Simulation summary

The (W_Hf + Mg_Hf) complex in baddeleyite-type hafnium dioxide (charge -1, spin 1/2, about C1 symmetry, nucleus: O with 1 W at 1.96 Å, 1 Hf at 2.03 Å and 1 Mg at 2.04 Å, 1.96 Å from the atom with the most spin) was studied in r²SCAN on HSE06 geometries, where its quadrupole coupling eQVzz/h of ¹⁷O equals -2.84 MHz and its net spin on the atom (in its Voronoi cell) equals 0.041 electrons.
The (La_Al + Hf_Al) complex in sapphire (aluminium oxide) (charge 0, spin 1/2, about C3 symmetry, nucleus: O with 4 Al at 1.85 to 1.99 Å, 3.49 Å from the atom with the most spin, mean of 3 alike) was studied in r²SCAN on HSE06 geometries, where its quadrupole coupling eQVzz/h of ¹⁷O equals 2.16 MHz and its net spin on the atom (in its Voronoi cell) equals 0.005 electrons.